Simulation summary

Pt2TiO6 (C2/m) by r2SCAN → density 8.81 g/cm³, energy above competing phases 36 meV/atom, cohesive energy 5.17 eV/atom
thallium copper oxide TlCuO (C2/c, No. 15) by r²SCAN+U → net magnetic moment 0.00 μB per atom